WPt3 (Pmmn), (001) surface, 9.7 Å film | r²SCAN | surface formation energy 2.0 J m-2
Na3BrI2 (Immm), (100) surface, 11.0 Å film | MACE-MPA-0 (machine-learned potential) | surface formation energy 0.2 J m-2
In3Al2N2P3 (R3m), (11-20) surface, 3.8 Å thick | rMS-RPBEl (remark: doubtful: it includes the strain energy of another functional's geometry) | surface formation energy 0.5 J m-2
ordered Mg0.25Zn0.75O (C2/m), (100) surface, 11.0 Å thick | r²SCAN | surface formation energy 0.8 J m-2
YbCoO3 (Pnma), (100) surface, 10.8 Å film | PBEsol | surface formation energy 1.7 J m-2
RuNi2Cu (P-6m2), (11-20) surface, 6.4 Å film | HSE06 (remark: doubtful: it includes the strain energy of another functional's geometry) | surface formation energy 2.4 J m-2
Ba2AuN (R-3m), (11-20) surface, 14.0 Å thick | MACE-MPA-0+D3(BJ) (machine-learned potential) | surface formation energy 0.6 J m-2
Mn5Ga6 (Immm), (001) surface, 11.8 Å film | r²SCAN | surface formation energy 1.1 J m-2
Pt5Al (C2/m), (100) surface, 5.7 Å film | BEEF-vdW (remark: doubtful: it includes the strain energy of another functional's geometry) | surface formation energy 1.5 J m-2
BaIr2As2 (I4/mmm), (101) surface, 15.4 Å thick | PET-MAD-S 1.6 (machine-learned potential) | surface formation energy 0.9 J m-2
MgHfPtZn (F-43m), (110) surface, 4.5 Å thick | PET-OMAD-S (machine-learned potential) | surface formation energy 1.4 J m-2
Hf2FePtSb2 (I-42d), (110) surface, 4.4 Å thick | LDA+U (remark: doubtful: it includes the strain energy of another functional's geometry) | surface formation energy 1.8 J m-2
BaZn2Al5 (Immm), (100) surface, 10.6 Å thick | vdW-DF2 (remark: doubtful: it includes the strain energy of another functional's geometry) | surface formation energy 0.4 J m-2
CuAl4 (R-3m), (0001) surface, 11.1 Å thick | r²SCAN+D3(BJ) | surface formation energy 1.1 J m-2
ZrNiSi (P4/nmm), (001) surface, 6.3 Å thick | r²SCAN+rVV10 | surface formation energy 2.0 J m-2
Cu2Al3 (P-3m1), (11-20) surface, 4.1 Å thick | EAM (force field) | surface formation energy 1.1 J m-2
Ta2RuNiSi2 (R3m), (11-20) surface, 4.1 Å film | HSE06 (remark: doubtful: it includes the strain energy of another functional's geometry) | surface formation energy 2.5 J m-2
Fe8Al2Si (C2/m), (100) surface, 15.0 Å thick | r²SCAN (remark: doubtful: it includes the strain energy of another functional's geometry) | surface formation energy 1.9 J m-2
Sr2TaO4 (I4/mmm), (100) surface, 10.0 Å thick | MACE-MPA-0 (machine-learned potential) | surface formation energy 0.7 J m-2
Rb2AuCl (R-3m), (10-10) surface, 8.1 Å thick | HSE06 | surface formation energy 0.2 J m-2
VWMoRu (F-43m), (110) surface, 10.8 Å thick | PBEsol | surface formation energy 3.0 J m-2
Ta2Pt (I4/mmm), (110) surface, 9.9 Å film | r²SCAN | surface formation energy 2.9 J m-2
Na2LiCoH6 (P-3m1), (11-20) surface, 10.0 Å film | MACE-MPA-0 (machine-learned potential) | surface formation energy 0.4 J m-2
KLi2AsBr6 (R-3), (11-20) surface, 13.4 Å thick | LDA (remark: doubtful: it includes the strain energy of another functional's geometry) | surface formation energy 0.2 J m-2